Computed values

* gas-phase ion-pair formation e⁻ + Hf(MeCp)2Me(OMe) → Hf(MeCp)2(OMe)⁺ + CH3⁻ + e⁻: ωB97M-V//ωB97X-D3(BJ) (remark: not checked against measurements) 0 K thermochemical threshold energy 8.06 eV
* gaseous PCl2, name: phosphorus dichloride: B2GP-PLYP-D3(BJ)//ωB97X-D3(BJ) (remark: not checked against measurements) VIE 8.75 eV, adiabatic ionization potential 8.60 eV, vertical electron affinity EA_v 1.27 eV, adiabatic electron affinity (AEA) 1.53 eV, vertical photodetachment energy of the anion 1.70 eV
* polar orthorhombic (Pca21) ZrO2 with Be on 3.12% of the cation sites and compensating vacancies on 1.56% of the O sites, (001) film at +2% biaxial strain, one quasi-random Zr31BeO63 cell, single domain, axis 1 the long one and 3 along the polarization as counted from fluorite: DFT-PBEsol (remark: not checked against measurements) piezoelectric stress coefficient e$_{33}$ -2.51 C m⁻², piezoelectric stress coefficient e$_{31}$ -2.78 C m⁻², piezoelectric stress coefficient e$_{32}$ -2.20 C m⁻², piezoelectric stress coefficient e$_{15}$ -0.28 C m⁻², piezoelectric stress coefficient e$_{24}$ 0.55 C m⁻²
* the gas-phase reaction BMe2(OEt) → BMe(OEt) + Me: a collision-limit estimate on ωB97M(2)//PBE0-D3(BJ) (remark: not checked against measurements) log10 of the upper limit to the high-pressure-limit rate constant (s⁻¹) at 200 °C -28.8, log10 of the upper limit to the high-pressure-limit rate constant (s⁻¹) at 300 °C -20.5, log10 of the upper limit to the high-pressure-limit rate constant (s⁻¹) at 400 °C -14.6